DFT results

Within PBE0, FeGa8Si7O28 in P1 is found to have a mass density of 4.24 g/cc and an E_hull (compound itself excluded from the hull) of 77 meV/atom.
Nb3N2 in R-3c was studied in r2SCAN, where its mass density equals 8.20 g/cc, its E_hull (compound itself excluded from the hull) equals 34 meV/atom, its E_coh equals 6.91 eV per atom and its DOS(EF) equals 0.51 per eV per atom.
Within r²SCAN+U, TiV2O4 in P-1, #2 is found to have a mass density of 4.75 g/cc and an E_hull (compound itself excluded from the hull) of 51 meV/atom.
Rb10O3Br4 in I4/mmm was studied in r²SCAN+rVV10, where its mass density equals 3.59 g/cc, its E_hull (compound itself excluded from the hull) equals 19 meV/atom and its E_coh equals 2.87 eV per atom.
Measurements on Pt2Si (I4/mmm) find a density of 15.196 g/cm³ (α, ZrH2 type, at 34 at.% Si, X-ray density). Pt2Si in I4/mmm was studied in r2SCAN, where its mass density equals 14.99 g/cc, its E_coh equals 6.11 eV per atom and its DOS(EF) equals 0.23 per eV per atom.
Within r²SCAN+rVV10, SrZrP2 in R-3m is found to have a mass density of 4.37 g/cc, an E_hull (compound itself excluded from the hull) of -27 meV/atom, an E_coh of 5.20 eV per atom and a DOS(EF) of 0.10 per eV per atom.
CuBe2GaS4 in I-42m was studied in r²SCAN+rVV10, where its mass density equals 3.56 g/cc, its E_hull (compound itself excluded from the hull) equals 26 meV/atom and its E_coh equals 4.35 eV per atom.
Within r2SCAN, Co12Ga3Ge in R-3m, #166 is found to have a mass density of 9.02 g/cc, an E_hull (compound itself excluded from the hull) of 16 meV/atom, an E_coh of 4.39 eV per atom and a DOS(EF) of 0.75 per eV per atom.
Al7RuW12O48 in P1, #1 was studied in r2SCAN, where its mass density equals 5.12 g/cc, its E_hull (compound itself excluded from the hull) equals 26 meV/atom and its E_coh equals 6.37 eV per atom.
Within r²SCAN+rVV10, Nd2CdSb4 in P-4m2, #115 is found to have a mass density of 7.26 g/cc, an E_hull (compound itself excluded from the hull) of 2 meV/atom and a DOS(EF) of 0.32 per eV per atom.
Within r²SCAN+rVV10, Na4PbO4 (sodium orthoplumbate) in P-1, #2 is found to have a mass density of 4.40 g/cc, an E_hull (compound itself excluded from the hull) of 35 meV/atom and an E_coh of 3.57 eV per atom.
Ca16HfZr15O48 in P-1, #2 was studied in r²SCAN0, where its mass density equals 4.82 g/cc and its E_hull (compound itself excluded from the hull) equals 0 meV/atom.
Within PBEsol, La11Au12GaBi16 in P-4, #81 is found to have a mass density of 11.30 g/cc, an E_hull (compound itself excluded from the hull) of 35 meV/atom and a DOS(EF) of 0.35 per eV per atom.
Bi7GaV24O72 in C2, #5 was studied in r2SCAN, where its mass density equals 4.19 g/cc, its E_hull (compound itself excluded from the hull) equals 51 meV/atom and its E_coh equals 5.50 eV per atom.
Within r2SCAN, ErTiSi in P4/nmm, #129 is found to have a mass density of 6.70 g/cc, an E_hull (compound itself excluded from the hull) of -34 meV/atom and a DOS(EF) of 0.41 per eV per atom.
RuIn15Ga16Sb32 in C2, #5 was studied in r²SCAN+rVV10, where its mass density equals 5.69 g/cc, its E_hull (compound itself excluded from the hull) equals 54 meV/atom, its E_coh equals 3.04 eV per atom and its DOS(EF) equals 0.00 per eV per atom.
As4Te4 in P2_1/c, #14 was studied in r²SCAN+rVV10, where its mass density equals 5.55 g/cc, its E_hull (compound itself excluded from the hull) equals 57 meV/atom and its E_coh equals 2.73 eV per atom.
Within r2SCAN, Ti2GeO6 in P321, #150 (spin-paired calculation) is found to have a mass density of 4.90 g/cc and an E_coh of 6.16 eV per atom.
LiSb2Te4 in R-3m was studied in r²SCAN+rVV10, where its mass density equals 6.05 g/cc, its E_hull (compound itself excluded from the hull) equals 27 meV/atom, its E_coh equals 2.78 eV per atom and its DOS(EF) equals 0.37 per eV per atom.
Within r²SCAN+rVV10, HfZrS6 in Pm is found to have a mass density of 4.64 g/cc, an E_hull (compound itself excluded from the hull) of 0 meV/atom and an E_coh of 5.31 eV per atom.
CaNi2Al3 in P6/mmm, #191 was studied in r2SCAN, where its mass density equals 4.09 g/cc, its E_coh equals 4.17 eV per atom and its DOS(EF) equals 0.629 per eV per atom.
Within r²SCAN+U, Sr3TiVO7 in I4mm is found to have a mass density of 5.13 g/cc and an E_hull (compound itself excluded from the hull) of 4 meV/atom.
Experimentally, NbCrSi (P-62m) has a density of 6.6 g/cm³ (Fe2P type, direct density measurement). NbCrSi in P-62m, #189 was studied in r2SCAN, where its mass density equals 6.52 g/cc, its E_hull (compound itself excluded from the hull) equals 29 meV/atom, its E_coh equals 5.33 eV per atom and its DOS(EF) equals 0.48 per eV per atom.
Sr3Zn2Ga in C2/c was studied in r2SCAN, where its mass density equals 4.12 g/cc, its E_hull (compound itself excluded from the hull) equals 13 meV/atom, its E_coh equals 2.15 eV per atom and its DOS(EF) equals 0.64 per eV per atom.
Mg3SeS2 in Cc was studied in r2SCAN, where its mass density equals 2.51 g/cc, its E_hull (compound itself excluded from the hull) equals 27 meV/atom and its E_coh equals 3.84 eV per atom.
Within r2SCAN, ZrNbN in P4/nmm, #129 is found to have a mass density of 7.58 g/cc, an E_hull (compound itself excluded from the hull) of 42 meV/atom, an E_coh of 6.90 eV per atom and a DOS(EF) of 0.46 per eV per atom.
YSb3Te6 in P2_1/m, #11 was studied in r²SCAN+rVV10, where its mass density equals 6.08 g/cc, its E_hull (compound itself excluded from the hull) equals 33 meV/atom and its E_coh equals 3.26 eV per atom.
Sr23CuZr3NbO32 in Amm2, #38 (spin-paired calculation) was studied in r2SCAN, where its mass density equals 4.73 g/cc and its E_coh equals 5.71 eV per atom.
As measured, Tl2CO3 (C2/m) has a density of 7.2 g/cm³. Within r²SCAN+rVV10, Tl2CO3 (thallium carbonate) in C2/m, #12 is found to have a mass density of 7.60 g/cc and an E_coh of 4.74 eV per atom.
Ba7B4S13 in C2/c was studied in r2SCAN, where its mass density equals 3.75 g/cc, its E_hull (compound itself excluded from the hull) equals -15 meV/atom and its E_coh equals 4.97 eV per atom.
Within r²SCAN+rVV10, (H3O)4HfRuF12 in P-1, #2 is found to have a mass density of 3.32 g/cc, an E_hull (compound itself excluded from the hull) of 26 meV/atom and an E_coh of 4.03 eV per atom.
Eu4Sb2O in I4/mmm was studied in r2SCAN, where its mass density equals 7.21 g/cc, its E_hull (compound itself excluded from the hull) equals -43 meV/atom, its E_coh equals 4.19 eV per atom and its DOS(EF) equals 0.07 per eV per atom.